| Crystal | Space group | System | Theory | Remark | Bond distance r_Nb–N (bond stretched most by the load, compressive strain 19%) [Å] | Bond distance r_Nb–N (bond stretched most by the load, compressive strain 20%) [Å] |
|---|---|---|---|---|---|---|
| NbN | Fm-3m | in compression along [111], other stresses relaxed | r2SCAN meta-GGA | in r2SCAN the structure is unstable, or nearly so, even before it's strained | 2.215 | 2.219 |